{"compound": "Nb diffusion along the (11-22)[1-100] symmetric tilt grain boundary in hcp Ru", "method": "GGA-PBEsol", "remark": "the same calculation in r2SCAN missed its lab check", "energy difference between substitutional Nb and the most stable state of Nb there [eV]": 0.00, "ΔE(Nb_Ru–V_Ru) vs. the lowest-energy Nb configuration there [eV]": 2.15}